HSE06+D3 gives ThZnN₂ (P3m1) a calculated E_g of 2.7 eV.
Experiment gives CoO (Fm-3m) an ordered moment of 3.8 μB (for Co, bulk). r²SCAN+U predicts that wurtzite CoO (P6₃mc) has a largest site-resolved magnetic moment of 2.46 Bohr magnetons, a μ_0M_s of 0.00 T and an energy change from FM to the most stable non-FM ordering of -56 meV per magnetic atom.
r²SCAN predicts that Pb₅Al₂₆Mn₁₆ (P4/mmm) (remark: the magnetic order is undecided) has a magnetization M of 0.0 μB per atom.
r²SCAN gives the Ni₂HoSi₂(103) surface (I4/mmm) a non-dissociative H₂ adsorption energy with the r2SCAN functional of -0.36 eV.
VASP (PBEsol with hybrid band edges) gives Al/N co-doped 4H-SiC (N_Al = 10^20.5 cm⁻³, N_N = 10^19 cm⁻³, T_growth = 2200 °C, anion share = 0.7) (remark: in holes, at the solubility limit) a log₁₀(doping limit/cm⁻³) of 17.46.
r²SCAN predicts that the CdCu₄Ho(111) surface (F4̄3m) has a specific surface energy of 1.5 J/m².
r²SCAN gives the Sn₃Y₄(100) surface (I4̄3d) a specific surface energy of 1.1 J/m².
RPBE predicts that Pt₃In on Ir(111) with an interlayer of Re (T = 150 °C, strain = +1.2%) has a mean d-band energy of -2.71 eV, a lowest second-layer exchange energy of 1.63 eV and an energy change upon adsorption of CO of -0.703 eV.
In experiments on Mg0.5Zn0.5O (alloy), the band gap is 4.5 eV (film). HSE06 with 38% exact exchange gives ordered Mg₀.₅Zn₀.₅O (C2/m) (share: 38) a HSE06 bandgap (38% HF exchange) of 5.02 eV.
r²SCAN+rVV10 predicts that ZrNi₂Te₄ (P3̄m1) has a volume per atom of 22 Å3/atom.
vdW-DF3-opt2 predicts that lead-zinc melilite (ZnPb₂Si₂O₇) has a formation energy of -2.2 eV/atom.
r²SCAN gives SnZrO₄ (Cmmm) a volume per atom of 13 Å3/atom.
r²SCAN+rVV10 predicts that monoclinic GaAlO3 (C2/m) has a m_h* along the heaviest direction of 6.60 m_0, an energy separation between the highest and second-highest valence bands at the VBM k-point of 0.68 eV, a minimum interband spacing to the next-higher band over near-edge electron states of 2.20 eV and a minimum VB1–VB2 splitting over states near the VBM of 0.33 eV.
r²SCAN+U gives VNaTeO₆ (P3) a formation energy of -1.8 eV/atom.
r²SCAN gives Al₆Au₂V₁₀C₅ (R3̄m) a ρ of 6.53 g/cm^3, a ΔE vs. competing phases of 26 meV per atom, a cohesive energy E_c of 5.46 eV/atom and a DOS at E_F of 0.56 per eV per atom.
Our DFT code (PBE, 216 sites) and PyCCE predicts that the diamond NV⁻ colour centre with strain components of (−1, −1, 0)% at a ¹³C concentration of 3% has a C-13 Fermi contact constant A_FC at C1 of 124 MHz, a number of nuclear memory qubits per defect of 1.04 and an inhomogeneous spin coherence time of 0.500 µs.
r²SCAN gives VBa₂NaO₅ (Cc) a ρ of 4.73 g/cm^3, a ΔE vs. competing phases of 32 meV per atom and a cohesive energy E_c of 5.46 eV/atom.
r²SCAN+rVV10 predicts that TaReO6 (Cm) has a formation energy of -2.3 eV/atom.
When ThN (Fm-3m) is measured, the density is 11.9 g/cm³ and the cohesive energy is 1426 kJ/mol (heats of formation). r²SCAN+rVV10 gives rock-salt ThN (Fm3̄m) a ρ of 11.93 g/cm^3, a cohesive energy E_c of 7.42 eV/atom and a DOS at E_F of 0.503 per eV per atom.
r²SCAN gives cubic perovskite TaThN₃ a magnetization M of 0.0 μB per atom.
r²SCAN+rVV10 predicts that Ru₂MoZr (I4/mmm) has a formation energy of -0.1 eV/atom.
r²SCAN predicts that rhombohedral LaAlO3 (R-3c) (gap: HSE06, wavelength: 589, thickness: 500) has a calculated E_P at the smallest direct gap of 0.02 eV.
r²SCAN gives Pd₂YSi (Pnma) a volume per atom of 18 Å3/atom.
r²SCAN gives the Pt₂Hf(001) surface (I4/mmm) a specific surface energy of 1.8 J/m².
r²SCAN+rVV10 predicts that Sr₁₁Te₉Cl₄ (R3̄m) has a volume per atom of 35 Å3/atom.
r²SCAN gives V₄Lu₃PbO₁₆ (I4̄) a ρ of 6.32 g/cm^3, a ΔE vs. competing phases of 37 meV per atom and a cohesive energy E_c of 6.23 eV/atom.
r²SCAN+rVV10 predicts that CaAl₂O₇B₂ (R32) has a ρ of 2.42 g/cm^3, a ΔE vs. competing phases of 59 meV per atom and a cohesive energy E_c of 6.60 eV/atom.
r²SCAN predicts that TaSbO₄ (C2/c) has a magnetization M of 0.0 μB per atom.
Our DFT code (r²SCAN) gives CuInSe2, doped with 10^18 cm⁻³ P, grown at 600 °C with anion share 0.9 and copper share 0.8 (remark: in holes, at the solubility limit) a log₁₀(doping limit/cm⁻³) of 20.98.
PBEsol gives an isolated Au atom in bulk Al subjected to +0.4 GPa at 245 °C (remark: positive pressure is hydrostatic tension) a solute–vacancy pair binding energy (E_bind) of 0.136 eV, a solute–vacancy exchange barrier of 0.511 eV and a jump attempt frequency of 0.815 THz.
r²SCAN+rVV10 gives BC₂N (Amm2) a volume per atom of 9 Å3/atom.
Experiment gives K3PO4 (Pnma) a density of 2.564 g/cm³ (orthorhombic, 290 K, listed as specific gravity). r²SCAN gives K₃PO₄ (Pnma) a ρ of 2.63 g/cm^3, a ΔE vs. competing phases of -186 meV per atom and a cohesive energy E_c of 4.56 eV/atom.